Calculated properties

## Al₃In₂P₃As₂(010) surface (Cm, monoclinic), slab thickness = 8.1 Å
HISS+SOC results
electron affinity: 3.88 eV

## IrFr₃F₆(110) surface (Fm-3m, cubic), slab thickness = 13.6 Å
DFT (r2SCAN) results
remark: doubtful: the cells may differ in a second way, such as a distortion that only some of them made, so their differences needn't come from the stated change
electron affinity: 1.30 eV

## scheelite-type yttrium vanadate(101) surface (I4₁/a, tetragonal), slab thickness = 4.6 Å
DFT-PBEsol results
electron affinity: 3.55 eV

## In₂Sr₂O₅, (100)-oriented slab, around 14 Å in thickness, indices relative to the ordered structure's axes, outermost Sr exchanged for Pb
HISS results
electron affinity: 2.16 eV

## BiCdKCl₆(11-20) surface (P312, trigonal), slab thickness = 3.5 Å
hybrid DFT (HSE06) results
electron affinity: 3.82 eV

## distrontium stannate(110) surface (Cmce, orthorhombic), slab thickness = 13.0 Å
r2SCAN+D3(BJ) results
electron affinity: 2.53 eV

## CsGeBiBr₆(11-20) surface (P312, trigonal), slab thickness = 3.6 Å
HSE12s results
electron affinity: 3.45 eV

## calcium nitride fluoride(001) surface (Fd-3m, cubic), slab thickness = 4.9 Å
N12 results
electron affinity: 1.39 eV